| compound | space group | system | theory | remark | D(E) averaged from about 0.2 eV below to about 0.2 eV above E_F [states/eV per atom] |
|---|---|---|---|---|---|
| Nb2Ru3Al(110) surface | P4/mmm | 8.8 Å thin film | optB86b-vdW | doubtful | 0.535 |